First-principles data

* monoclinic LaSc3As4Te4 (Pm): r²SCAN ΔH_mix relative to ScAsTe (Pnma) and LaAsTe (Pnma) 25.46 meV per atom
* monoclinic La3ScAs4Te4 (Pm): CAM-B3LYP (remark: doubtful: it includes the strain energy of another functional's geometry) ΔH_mix relative to ScAsTe (Pnma) and LaAsTe (Pnma) 22.67 meV per atom